r2SCAN+rVV10 run on OsCl₃ (osmium chloride) in #166 finished: mean Os Bader volume = 13.8 Å^3, mean Cl Bader volume = 26.3 Å^3
r2SCAN+U run on Sr2CrNbO6 in Fm-3m finished: electron effective mass for density of states calculations = 1.7 m_e, effective density of states in the conduction band at 300 K = 5.7e+19 per cm³, energy difference from the first conduction band to the next with the same spin = 0.47 eV, hole effective mass = 2.5 m_e, hole DOS mass mdh = 4.0 m_e, Nv at 300 K = 2e+20 per cm³
r²SCAN run on Cs₂PuB₂O₇ in #15 finished: closest B–O contact distance = 1.35 angstrom, closest Pu–O contact distance = 1.80 angstrom, closest Cs–O contact distance = 2.99 angstrom
r2SCAN+rVV10 run on La₆AuAs₅ (lanthanum gold arsenide) in #12 finished: average Bader charge of La = 1.62 e, average Bader charge of Au = -1.14 e, average Bader charge of As = -1.72 e